{"compound": "ZrO2:Ca (Pca2₁, 3.12% cation-site substitution, 1.56% of O sites vacant for charge balance)", "system": "(111) film at +2% biaxial strain, one quasi-random Zr31CaO63 cell, uniform polarization reversal with oxygen crossing the cation planes, through Pbcm", "method": "r2SCAN+rVV10", "remark": "this method missed its lab check; real films switch at far lower fields", "forward intrinsic coercive field (maximum-slope estimate from the switching path) [MV/cm]": 15.8, "theoretical intrinsic coercivity from the steepest slope of the polarization-reversal path, backward [MV/cm]": 14.6}
{"compound": "alpha-quartz SiO2", "space_group": "No. 154", "system": "S-Al pair (S_O–Al_Si), charge +1, atom: Al with 4 O at 1.68 to 1.96 Å, part of the defect", "method": "r2SCAN ΔSCF", "remark": "such values missed their lab check, which had only other elements", "Al 2p core-level binding energy shift relative to substitutional Al on the Si site in charge state -1 [eV]": 3.80, "Al 2p BE shift due to initial-state effects, relative to the Al-on-Si defect at q = -1 [eV]": 3.96, "final-state contribution to the Al 2p core-level shift relative to Al on the Si site in charge state -1 [eV]": -0.16}
{"compound": "gaseous Ru(allyl)I(CO)2", "system": "name: (allyl)dicarbonyliodoruthenium", "method": "PBE0-D3(BJ)//ωB97X-D3(BJ)", "remark": "not checked against measurements; probably a little low, as the bonds to iodine come out too short", "VEA [eV]": 1.52, "VDE of the anion [eV]": 2.70}
{"compound": "O_i defect in amorphous In-Ga-Zn oxide, cation ratio In:Ga:Zn = 1:3:6", "system": "at a site where it rests at charge 0 as a peroxide ion, with O bonded to Ga at 1.95 Å, Zn at 2.00 Å, Zn at 2.23 Å, and O bonded to In at 2.31 Å, In at 2.36 Å, Fermi level at the conduction band minimum, against ½O2", "method": "HISS", "remark": "a learned potential made the glass; not checked against measurements, and a related check on crystals missed; one site in one model", "energy of formation for charge state 0 [eV]": 1.16}
{"compound": "Hf0.5Zr0.5O2:Ca (Pca2₁, 6.25% cation-site substitution, 3.12% of O sites vacant for charge balance)", "system": "(001) film at +2% biaxial strain, one quasi-random Hf15Zr15Ca2O62 cell", "method": "r2SCAN+rVV10", "average dynamical charge of Ca, Born (transverse) [e]": 2.52, "average dynamical charge of Hf, Born (transverse) [e]": 5.18, "average dynamical charge of Zr, Born (transverse) [e]": 5.26, "average dynamical charge of O, Born (transverse) [e]": -2.61}
{"compound": "Zr-alloyed RP Sr4Ti3O10 (1 Ti → Zr per 2 f.u.)", "system": "stress-free, space group C2/m, the ideal Ruddlesden-Popper cell's axes a ≤ b", "method": "DFT-LDA", "remark": "the same calculation in PBEsol on the r2SCAN+rVV10 structure missed its lab check", "high-frequency dielectric constant along a": 5.49, "ion-clamped dielectric constant along b": 5.49, "optical dielectric constant along the c axis": 5.34}
{"compound": "the reaction Mo(CH3C(CH2)(CH3)N)* → Mo* + CH3C(CH2)(CH3)N* on Mo/N-terminated β-Mo2N(001)", "method": "RPBE//rev-vdW-DF2", "remark": "this method puts whole depositions too far uphill", "reaction energy relative to isolated adsorbed species, without coadsorbate interactions [eV]": 0.43}
{"compound": "PbSnO3 crystallized in a perovskite lattice", "system": "stress-free, space group R3c, pseudocubic axes a ≤ b ≤ c", "method": "DFT-LDA", "remark": "the same calculation in PBEsol on the r2SCAN+rVV10 structure missed its lab check", "high-frequency dielectric constant along a": 6.06, "ion-clamped dielectric constant along b": 6.06, "optical dielectric constant along the c axis": 6.06}
{"compound": "a-InZnO (In:Zn = 1:1)", "system": "O atom (bonded to 1 In and 3 Zn; 3.09 Å from the defect) at an O vacancy holding one H (charge +1; as H on metal; the missing O was bonded to 4 In; nearest metals In at 2.1 Å, In at 2.2 Å, In at 2.2 Å, In at 2.4 Å and Zn at 3.5 Å)", "method": "r2SCAN meta-GGA", "remark": "not checked against measurements; a learned potential made the glass; without the cell's charged background, about 0.2 eV higher per unit of positive charge; with the core hole its sign may differ", "ΔEB(O 1s, initial state) with respect to the pristine-film O average [eV]": 0.05, "O 1s binding energy shift in the initial-state approximation, relative to the same atom without the defect [eV]": -0.03}
{"compound": "Ti-terminated rock-salt TiN(111) / L12 Al3Sc(111) junction", "system": "listed from the bottom up, matched at 4:1 surface cells, strained by up to 1.8%, close-packed rows parallel", "method": "PBEsol + Landauer transport", "remark": "the same calculation in r2SCAN missed its lab check on sharp joins of pure metals; an idealized interface", "resistance–area product (RA) [fΩ m²]": 3.88, "mean probability of reflection for electrons arriving from the underlying TiN [%]": 85.3, "R̄ (incident from the upper Al3Sc) [%]": 65.1, "conductance per area from the Landauer formula [×10¹⁵ S/m²]": 0.1939}
{"compound": "amorphous In-Zn oxide (In:Zn = 1:5)", "system": "Zn atom (neighbours O at 1.95, 2.01, 2.04 and 2.05 Å; nearest metal Zn at 2.78 Å; 2.26 Å from the defect) at an O vacancy holding one H (charge 0; as H on metal; the missing O was bonded to 1 In and 2 Zn; nearest metals In at 1.7 Å, Zn at 2.2 Å, Zn at 2.5 Å, Zn at 2.6 Å and Zn at 3.1 Å)", "method": "HSE06 on r2SCAN geometries", "remark": "not checked against measurements; a learned potential made the glass; the isotropic part lacks core polarization; this form is never the stable one in HSE06", "isotropic HFCC of ⁶⁷Zn [MHz]": -3.5, "smallest-magnitude principal value of the ⁶⁷Zn hyperfine tensor [MHz]": -3.3, "intermediate-magnitude principal value of the ⁶⁷Zn hyperfine tensor [MHz]": -3.5, "⁶⁷Zn hyperfine principal value (largest in magnitude) [MHz]": -3.8}
{"compound": "AlMeCl2 adsorbed on bare Rh(111)", "system": "coverage 1.01 per nm², intact", "method": "vdW-DF2", "shortest Al-Rh bond length between adsorbate and surface [Å]": 2.50}
{"compound": "amorphous In-Ga-Zn oxide (In:Ga:Zn = 1:1:4)", "system": "Ga atom (neighbours O at 1.82, 1.83 and 1.85 Å; H at 1.68 Å; nearest metal Zn at 2.91 Å; 1.68 Å from the defect) at an O vacancy holding one H (charge +1; as H on metal; the missing O was bonded to 1 Ga and 2 Zn; nearest metals Ga at 1.7 Å, Zn at 1.9 Å, Zn at 2.9 Å, Ga at 3.4 Å and Zn at 3.4 Å)", "method": "HSE06 on r2SCAN geometries", "remark": "such values missed their lab check; a learned potential made the glass; the sign means little, as η is near 1", "C_Q(⁷¹Ga) [MHz]": 10.6, "asymmetry parameter of the nuclear quadrupole interaction": 0.90}
{"compound": "surface reaction SiBrCl3(ads) → SiBrCl2(ads) + Cl(ads) on C49-TiSi2(021) with Si termination (lattice parameters a < c < b)", "method": "rev-vdW-DF2", "Cl-Si bond length in the transition state (breaking bond) [Å]": 2.28, "imaginary frequency of the transition state (magnitude, rigid slab) [cm⁻¹]": 76, "Bader charge on the adsorbate in the transition state (net) [e]": -0.39, "ΔZPE‡ (forward) [eV]": -0.03}
{"compound": "SiH4(ads) on clean Ru(0001)", "system": "coverage 0.99 per nm², reacted: split into SiH (on Ru) and 3 × H (on Ru), 3 Si-H bonds opened", "method": "r2SCAN+rVV10", "nonlocal dispersion contribution to the adsorption energy [eV]": -0.33}
{"compound": "amorphous indium gallium zinc oxide with an atomic ratio of In:Ga:Zn = 5:1:6", "system": "Zn atom (neighbours O at 1.94, 1.95, 1.96 and 2.21 Å; H at 1.78 Å; nearest metal Zn at 2.96 Å; 1.78 Å from the defect) at interstitial H (charge 0; as H on metal; nearest metals Zn at 1.8 Å, Zn at 1.8 Å, In at 2.1 Å, Zn at 2.9 Å and In at 3.5 Å)", "method": "LAK on r2SCAN geometries", "remark": "a learned potential made the glass; the structure isn't a minimum in HSE06; the isotropic part lacks core polarization; this form is never the stable one in HSE06", "isotropic HFCC of ⁶⁷Zn [MHz]": -24.9, "smallest-magnitude principal value of the ⁶⁷Zn hyperfine tensor [MHz]": -16.7, "intermediate-magnitude principal value of the ⁶⁷Zn hyperfine tensor [MHz]": -20.9, "⁶⁷Zn hyperfine principal value (largest in magnitude) [MHz]": -37.0}
{"compound": "4H-SiC (space group P6₃mc) with 1.56% of the C atoms replaced by Al (7.6×10²⁰ cm⁻³)", "system": "periodic array of neutral dopants, site beside 4 Si (hexagonal), at the undoped r2SCAN lattice, site symmetry 3m, no spin-orbit coupling", "method": "HSE06 on r2SCAN geometries", "remark": "not checked against measurements; another form is close in energy, and other methods may prefer it", "calculated mean energy of the second-lowest minority-spin impurity band in the gap (above the valence band edge) [eV]": 1.59, "calculated bottom of the second-lowest minority-spin impurity band in the gap (above the valence band edge) [eV]": 1.45, "calculated top of the second-lowest minority-spin impurity band in the gap (above the valence band edge) [eV]": 1.95, "filling of the second-lowest minority-spin impurity band in the gap [%]": 75, "share on Al of the second-lowest minority-spin impurity band in the gap [%]": 21, "share of the second-lowest minority-spin intragap impurity band carried by the host atoms adjacent to the Al dopant [%]": 33}
{"compound": "pristine Si(100) with tilted dimers in a p(2×2) arrangement", "system": "reaction PH3 → PH2* + H*, 1.18 nm² cell", "method": "optB88-vdW//r2SCAN+rVV10", "remark": "not checked against measurements", "reaction energy before product desorption, relative to the separated reactants [eV]": -1.94}
{"compound": "HCl_ads → Cl_ads + H_ads on θ-CuAl2(001), Al-terminated", "method": "rev-vdW-DF2", "remark": "this method missed its lab check", "activation barrier relative to the adsorbed reactant [eV]": 0.06, "ETS − E(gas-phase reactant) [eV]": -0.17}
{"compound": "gaseous MoCp2F", "system": "name: bis(cyclopentadienyl)fluoromolybdenum", "method": "B2GP-PLYP-D3(BJ)//ωB97X-D3(BJ)", "remark": "not checked against measurements", "vertical ionization potential [eV]": 6.19, "adiabatic ionization energy [eV]": 5.93, "VEA [eV]": 0.50, "AEA [eV]": 0.96, "VDE of the anion [eV]": 1.21}
{"compound": "gas-phase reaction Al(CH3CH(CH3)O)(CH3)2 + SiH3OSiOSiH3 → Al(Si(CH3)(OSiH3)2)(CH3CH(CH3)O)(CH3)", "system": "second reactant: a molecular model of a twofold Si, which is a silylene; surface modeled: silica", "method": "ωB97M-V//ωB97X-D3(BJ)", "remark": "not checked against measurements; the new group bends back onto the metal, which a surface may not allow", "reaction enthalpy ΔHr (298 K) [kJ mol⁻¹]": -121.9, "ΔG_rxn (100 °C, 1 bar) [kJ mol⁻¹]": -44.2, "ΔG_rxn (200 °C, 1 bar) [kJ mol⁻¹]": -23.2, "ΔG_rxn (300 °C, 1 bar) [kJ mol⁻¹]": -2.4, "ΔG_rxn (400 °C, 1 bar) [kJ mol⁻¹]": 18.3}
{"compound": "the reaction PF2* → PF* + F* on Si-terminated tetragonal MoSi2(112)", "method": "optB88-vdW//rev-vdW-DF2", "remark": "not checked against measurements", "reaction energy relative to isolated adsorbed species, without coadsorbate interactions [eV]": -1.42}
{"compound": "LiBr⁺ + LiBr⁻ ion-pair channel in electron collisions with gas-phase [LiBr]2", "method": "ωB97M-V//ωB97X-D3(BJ)", "remark": "not checked against measurements", "thermochemical threshold at 0 K [eV]": 10.47}
{"compound": "β-Ga2O3", "space_group": "No. 12", "system": "H-vacancy pair (H_i–Vac_O), on the O site with 3 Ga neighbours at a mean 1.91 Å, net spin 1 μB at charge +2 and 0 μB at charge +1, in a metastable form at charge +1", "method": "DD-r2SCAN", "remark": "one charge is never the lowest (negative U); the pair isn't bound at some charges; the host also self-traps holes; such barriers missed their lab check, and real ones can be far lower", "height of the crossing point above the initial-state minimum in the configuration coordinate diagram, hole capture at q = +1 [eV]": 0.54, "Marcus barrier for hole capture in charge state +1 [eV]": 0.51}
{"compound": "gas-phase ion-pair formation e⁻ + Te(OH)(OMe) → Te(OH)⁻ + OCH3⁺ (rearranged) + e⁻", "method": "PBE0-D3(BJ)//ωB97X-D3(BJ)", "remark": "not checked against measurements", "thermochemical threshold at 0 K [eV]": 7.82}
{"compound": "gas-phase reaction BH2N(C(CH3)(NCH3))(CH3) → CH3NC(CH3)NCH2 + BH3", "method": "CCSD(T)//PBE0-D3(BJ)", "remark": "the same calculation in ωB97M-V missed its lab check on main-group barriers; the saddle lies below the separated products", "ΔH‡ at 298 K for one step [kJ mol⁻¹]": 139.9}
{"compound": "fluorinated α-Al2O3(0001), with 15.3 F per nm²", "system": "ligand transfer F* + AlCl(CH3)2 → Cl* + AlF(CH3)2, which hands Cl to a top Al atom (originally bonded to 3 O and 3 F; already with 2 Cl in place of as many F), 1.37 nm² cell", "method": "RPBE//r2SCAN+rVV10", "remark": "r2SCAN+rVV10 missed its lab check on barriers; a lower path may exist; a surface atom is also pulled from its site", "energy barrier from the adsorbed state [eV]": 1.79, "transition-state energy relative to the separated reactants [eV]": 2.04, "activation energy of the reverse reaction, measured from an intermediate [eV]": 2.35}
{"compound": "wurtzite AlN with 8.33% Y on the cation sublattice", "system": "stress-free, one quasi-random Al44Y4N48 cell, uniform polarization reversal through the layered hexagonal structure", "method": "DFT (PBEsol)", "remark": "not checked against measurements", "polarization switching barrier [meV per formula unit]": 178.6, "ΔE between final and initial polarization states, E_final − E_initial, with dopants kept on their original sites [meV per formula unit]": 0.4}
{"compound": "cleavage of the Si-N bond in Si(OH)3-NH2 (a Si3N4 model cluster) by aqueous F⁻", "system": "2 further explicit waters, etchant at 1 mol/L, associative path", "method": "ωB97M-V/SMD//B3LYP-D4", "remark": "this method missed its lab check", "Gibbs energy change ΔG for forming the prereaction complex from the separated reactants at 25 °C [kJ mol⁻¹]": 4.0, "activation free energy from the separated reactants to the first transition state (Si–F bond formation) at 25 °C [kJ mol⁻¹]": 33.9, "ΔG(INT1, adduct) at 25 °C relative to separated reactants [kJ mol⁻¹]": 17.0, "ΔG(separated reactants → TS2) at 25 °C (H transfer) [kJ mol⁻¹]": 33.7, "second-intermediate free energy referenced to the free reactants (adduct, 25 °C) [kJ mol⁻¹]": 21.1, "Gibbs energy of the third reaction intermediate (adduct) minus the summed Gibbs energies of the individual reactants at 25 °C [kJ mol⁻¹]": 6.2}
{"compound": "hydroxylated MgO(111), with 13.1 bridging OH per nm²", "system": "band of the O-H stretch of weakly hydrogen-bonded OH bonded to three Mg (3 modes per cell) at the reacting site after the step O-H* + HfCl4 → O-HfCl3* + HCl, 0.9 nm² cell", "method": "r2SCAN+rVV10", "remark": "the product may have lower forms", "average bond length for the stretching mode [Å]": 0.964, "k∥ (Cartesian, interatomic, along the bond) [eV/Å²]": 47.6, "H···Cl hydrogen-bond length [Å]": 2.26}
{"compound": "polar orthorhombic (space group No. 29) Hf0.5Zr0.5O2 co-substituted with La (3.12% of cation sites) and Y (3.12% of cation sites) plus compensating O-site vacancies (1.56% of O sites)", "system": "stress-free, one quasi-random Hf15Zr15LaYO63 cell, uniform polarization reversal through the tetragonal structure", "method": "DFT-LDA", "remark": "the same calculation in r2SCAN+rVV10 missed its lab check; real films switch at far lower fields", "forward intrinsic coercive field (maximum-slope estimate from the switching path) [MV/cm]": 9.4, "theoretical intrinsic coercivity from the steepest slope of the polarization-reversal path, backward [MV/cm]": 6.9}
{"compound": "the aqueous cleavage of the Si-N bond of Si(CH3)(NH2)2-NHSiH3 (a cluster model of SiCN) by HF", "system": "3 further explicit waters, etchant at 1 mol/L, associative path", "method": "PBE0-D3(BJ)/SMD//B3LYP-D4", "remark": "this method missed its lab check; in ωB97M-V/SMD it lies below a neighboring minimum, so is no barrier from that side", "ΔG(TS5) vs. separated reactants (H transfer, 25 °C) [kJ mol⁻¹]": -5.5}